crystal  space group  theory  remark  ΔH$_{f}$ [eV per atom]
La2FeIr4Ge3  P-4m2  DFT (r2SCAN)  not the ground state  -0.8
O$_{3}$SrZn$_{2}$  Immm  DFT (r2SCAN)  -  -2.1
Rh3GaC  Pm-3m  DFT-PBEsol  -  -0.1
N$_{2}$O$_{2}$Se$_{3}$  C2/c  rev-vdW-DF2  -  0.2